PBEsol on r2SCAN geometries gives Re replacing Zr (Re$_{Zr}$) in ZrN (zirconium(III) nitride) [No. 225] (remark: not checked against measurements) a solution energy (against bulk Re and bulk Zr) of 4.96 eV.
r2SCAN+rVV10 predicts that the etch reaction NiO(s) + 2 HCl(g) + PMe3(g) → NiCl2(PMe3)(g) + H2O(g) of NiO bulk phase [Fm-3m] (remark: a structure isn't fully relaxed; another spin state is close in energy) has an overall reaction energy per atom removed of -0.62 eV.
r2SCAN molecular dynamics gives one impact of a neutral 25 eV Ar atom on initially bare TiN(100), after adding 8.4 Cl per nm² (incident along the normal, aimed at a point 0.1 Å from the highest atom, which is Cl, on a line that passes 0.10 Å from Cl 2.2 Å above the top and 0.10 Å from Ti at the top, slab at 0 K) (remark: one trajectory, not a mean) a greatest depth of the Ar (below the host's highest atom, negative above it) of -3.29 Å, a closest approach of the projectile to any Cl atom of 1.59 Å, a greatest recoil energy of any of the slab's Ti atoms of 14.02 eV, a greatest recoil energy of any of the slab's N atoms of 3.18 eV and a greatest recoil energy of any of the slab's Cl atoms of 9.83 eV.
r²SCAN gives an O atom (bonded to 2 In and 1 Zn; 3.57 Å from the defect) at an O vacancy holding one H (charge +1; as H on metal; the missing O was bonded to 1 In and 2 Ga; nearest metals Ga at 1.9 Å, Ga at 2.2 Å, In at 2.8 Å, In at 3.4 Å and In at 3.5 Å) in amorphous InGaZnO_x (In/Ga/Zn molar ratio 3/1/1) (remark: such values missed their lab check; a learned potential made the glass) a quadrupole coupling C_Q of ¹⁷O of 5.38 MHz and a field-gradient asymmetry η of 0.07.
LAK with a full core hole on r2SCAN geometries gives an O atom (neighbours In at 2.06 Å (which has 4 O), In at 2.21 Å (5 O), In at 2.21 Å (6 O), In at 2.37 Å (6 O); 2.76 Å from the defect) at an O vacancy (charge +2; the missing O was bonded to 4 In; nearest metals In at 2.2 Å, In at 2.4 Å, In at 2.5 Å, In at 2.5 Å and In at 3.0 Å) in amorphous InGaZnO_x (In/Ga/Zn molar ratio 3/2/1) (1 eV broadening, energy scale calibrated to ZnO's measured peak) (remark: such values missed their lab check; a learned potential made the glass) an onset of the O K-edge absorption (where the cross-section reaches 0.25 Mb) of 530.45 eV, a centroid of the O K-edge absorption (over 528 to 548 eV) of 538.05 eV, a peak energy of the O K-edge absorption (1st of 3 peaks) of 533.6 eV, a peak energy of the O K-edge absorption (2nd of 3 peaks) of 537.7 eV and a peak energy of the O K-edge absorption (3rd of 3 peaks) of 545.0 eV.
r2SCAN ΔSCF gives the Y-H pair (Y$_{Ca}$–H$_{i}$) in cubic calcium difluoride (charge 0, atom: Ca with 8 F at 2.34 to 2.40 Å, 2.7 Å from the defect) (remark: such values missed their lab check, which had only other elements) a core-level Ca 2p binding-energy shift (relative to the perfect crystal) of -0.15 eV, an initial-state part of the Ca 2p shift (relative to the perfect crystal) of 0.15 eV and a final-state (screening) part of the Ca 2p shift (relative to the perfect crystal) of -0.30 eV.
r²SCAN gives an In atom (bonded to 6 O; 3.15 Å from the defect) (the lower in shift of 2 such) at interstitial H (charge -1; as a hydroxyl; nearest metals Zn at 2.5 Å, In at 2.7 Å, Zn at 2.7 Å, Zn at 2.8 Å and In at 3.1 Å) in amorphous InGaZnO_x (In/Ga/Zn molar ratio 2/1/3) (remark: not checked against measurements; a learned potential made the glass; metals trap two of the electrons, and in HSE06 such forms are almost never as stable as charge +1; includes a lasting rearrangement of the glass; without the cell's charged background, about 0.2 eV higher per unit of positive charge; with the core hole its sign may differ) an initial-state In 1s binding-energy shift (relative to its element's mean in the defect-free film) of -0.53 eV and an initial-state In 1s binding-energy shift (relative to the same atom without the defect) of -0.16 eV.
PBEsol on rescaled r2SCAN geometries gives a free-standing 0.64 nm thick (100) film of W2N [I41/amd] (3 atomic layers, 300 K, current along [010]) (remark: not checked against measurements) a ballistic conductance per width of 5.79 G₀/nm, a ballistic conductance per cross-sectional area of 0.699 ×10¹⁵ S/m², a ratio to the bulk's ballistic conductance per area of 0.763 and a ratio to the bulk's conductivity (at the same constant relaxation time) of 0.655.
optB88-vdW//rev-vdW-DF2 predicts that the reaction Ru(chd)(CO)3(g) + 2 O2(g) → Ru(s) + C6H6(g) + 3 CO2(g) + H2O(g) (chd: 1,3-cyclohexadiene) (remark: this method missed its lab check, putting depositions too far uphill) has an electronic reaction energy of -9.34 eV, a reaction free energy with each gas at 1 bar (200 °C) of -10.41 eV, a reaction free energy with each gas at 1 bar (300 °C) of -10.63 eV and a reaction free energy with each gas at 1 bar (400 °C) of -10.86 eV.
r2SCAN+rVV10//rev-vdW-DF2 predicts that the reaction chd* → cyclo[CH2CHCHCHCHCH]* + H* on Pt(111) (chd: 1,3-cyclohexadiene) (remark: not checked against measurements) has a reaction energy (each species adsorbed separately) of -0.49 eV.
RPBE//r2SCAN+rVV10 predicts that the ligand transfer F* + SiCl3(CH3) → Cl* + SiFCl2(CH3), which hands Cl to a top In atom (originally bonded to 6 F) on InF$_{3}$ (01-12) surface (1.17 nm² cell) (remark: r2SCAN+rVV10 missed its lab check on barriers; a more strongly bound state lies off this path) has an overall barrier (largest rise from any state to a later one, desorption included) of 0.81 eV.
r2SCAN + harmonic transition-state theory gives a Si dangling bond (backed by two Si and one Ge) near the interface of SiO2 on Si0.5Ge0.5(001) strained to Si (0.8 Å into the Si0.5Ge0.5 from interface 2, total charge +1, reaction: Si-H + H on an anion → bare Si + H2) (remark: one path at one site in one model; only H's modes are counted; no tunnelling; the same calculation in HSE06 missed its lab check) a kinetic isotope effect on the reverse rate, hydrogen over deuterium (at 125 °C) of 1.9 and a kinetic isotope effect on the reverse rate, hydrogen over deuterium (at 400 °C) of 1.9.
harmonic transition-state theory on rev-vdW-DF2 gives the reaction AlH(CH$_{3}$)$_{2}$* → AlH(CH$_{3}$)* + CH$_{3}$* on Al-terminated Al$_{3}$Ti(110) precovered with 3.6 CH$_{3}$CH(CH$_{3}$)O per nm² (1.4 nm² cell) (remark: this method missed its lab check on clean surfaces' barriers; the layer rearranges into a higher form than its reference, and a lower one may exist; only an estimate, as no saddle converged; may be too fast, as any rise to the separated fragments isn't counted) a log10 of the backward rate constant in s⁻¹ (300 °C, per site at unit coverages) of 6.3.
GGA-PBEsol predicts that Sn6/Ir(111) (lowest form found, unreacted with the surface) (remark: the same calculation in r2SCAN+rVV10 missed its lab check; a larger cell may hold a lower, longer shape) has a binding energy per atom against isolated adatoms (positive if bound) of 0.04 eV, an energy to detach one atom as an isolated adatom of 0.02 eV, an energy to split into adsorbed clusters of 4 and 2 atoms of -0.05 eV and an energy to split into adsorbed clusters of 3 and 3 atoms of -0.10 eV.
DD-r2SCAN predicts that the Al-H pair (Al$_{Zr}$–H$_{i}$) in HfZrO$_{4}$ (hafnium zirconate) [No. 7] (net spin 1 μB at charge +1 and 0 μB at charge 0) (remark: the same atoms are lower as another defect; such values missed their lab check) has a vertical emission energy if radiative (electron capture at charge +1) of 3.96 eV.
r2SCAN molecular dynamics predicts that the recoil ejection of F from the surface of (100) surface of aluminum, initially bare, with 12.6 fluorine atoms added per square nanometer (kick along the outward normal to the F atom, which has 2 F-Al bonds to the surface and is outermost, 1.27 nm² cell at 0 K, one trajectory after a recoil of 9.717 eV) (remark: the fragment may still share charge with the slab where its flight was stopped) has a kinetic energy of the F along the normal (at 5.56 fs) of 8.28 eV, a kinetic energy of the F along the normal (at 11.84 fs) of 6.03 eV, a kinetic energy of the F along the normal (at 17.94 fs) of 4.51 eV, a kinetic energy of the F along the normal (at 26.51 fs) of 3.22 eV, a kinetic energy of the F along the normal (at 36.59 fs) of 2.39 eV and a kinetic energy of the F along the normal (at 46.11 fs) of 1.98 eV.
r²SCAN predicts that an oxygen vacancy (V_O) in the vicinity of the β-Ga$_{2}$O$_{3}$(-201)/amorphous Al$_{2}$O$_{3}$ interface (5.0 Å into the amorphous Al2O3 from interface 1, total charge +2, reaction: H in the O vacancy + H on a nearby anion → the vacancy + H2) (remark: one path at one site in one model; not checked against measurements) has a forward barrier of 0.30 eV, a reverse barrier of 1.35 eV and a reaction energy (final less initial state) of -1.05 eV.
r²SCAN predicts that oxygen interstitial (O_i) in amorphous Ga-Zn oxide with Ga:Zn = 5:1 (at a site where it rests at charge 0 as a peroxide ion, with O bonded to Ga at 1.94 Å, Ga at 2.03 Å, and O bonded to Ga at 1.91 Å, Ga at 2.08 Å) (remark: a learned potential made the glass; not checked against measurements, and a related check on crystals missed; a single hole may be bound too weakly; one site in one model; a lower form of another sort isn't counted) has a transition level above valence band (-1/-2) of 0.20 eV.
GGA-PBEsol gives the band of the antisymmetric Hf-O stretch of O bonded to two Al and Hf (mixed with the Al-O stretch of O bonded to two Al and Hf; one mode per cell) at the reacting site after the step O-H* + O-Hf(OH)3* → (O)2Hf(OH)2* + H2O (earlier: HfCl4 binds at O-H and loses Cl as HCl, then H2O replaces the grafted group's Cl with OH, releasing HCl (three times)) on hydroxylated α-Al2O3(0001), with 15.3 bridging OH per nm² (1.4 nm² cell) (remark: not checked against measurements; the product may have lower forms; less sure, as it couples to atoms that were held) an infrared intensity (per cell, field normal to the surface) of 26 km/mol.
r2SCAN + T-matrix and Boltzmann transport predicts that a Sr substitutional (Sr$_{Si}$) in c-elemental silicon (charge +1, 1 unpaired electron, Sr relaxed off the site, no free-carrier scattering) (remark: this method missed its lab check on dopants that give free carriers; leaves out scattering by the defect's spin or reorientation; rough, as its spin state depends on the k-points; rough, as an atom is too loosely held to be harmonic) has a threshold defect concentration (lowering the lattice thermal conductivity at 300 K by 10%) of 1.8e+18 cm⁻³ and a threshold defect concentration (lowering the lattice thermal conductivity at 300 K by 50%) of 2.7e+19 cm⁻³.
optB86b-vdW on r2SCAN geometries gives In replacing Al (In$_{Al}$) in PtAl$_{2}$ (platinum dialuminide) [No. 225] (remark: not checked against measurements) a solution energy (against bulk In and bulk Al) of 0.99 eV.
r²SCAN predicts that Pt interstitial in a-Si$_{3}$N$_{4}$ (charge +1, mean over cells' lowest sites) (remark: a learned potential made the glass; the guest binds to a flaw of the glass in some cells) has a Bader charge of Pt of 0.08 e and a net spin moment of 1 μB.
r²SCAN gives Si-substituted AlP (F-43m, 1.56% Si occupancy on the Al site, 3.8×10²⁰ cm⁻³) (periodic array of neutral dopants, at the undoped r2SCAN lattice) (remark: not checked against measurements) a change from spin-orbit coupling in the Fermi level's depth in the band (undoped host with as many electrons in rigid bands) of 0.000 eV.
rev-vdW-DF2 on r2SCAN+rVV10 geometries predicts that one HF molecule in boron-doped amorphous silica (4 B per 15 Si, Si$_{30}$B$_{8}$O$_{72}$ supercell) (at one cell's bottleneck, in a ring of 8 Si, 2 B and 10 O atoms, centred 2.1 Å from the nearest atom of the undisturbed glass, closest contact H to O 1.46 Å) (remark: not checked against measurements; the glass is a bond-switching model) has a barrier to permeation (highest point of the easiest path through the glass, relative to the free gas) of 0.32 eV and a barrier to diffusion (highest point of the easiest path through the glass, relative to the lowest site) of 0.76 eV.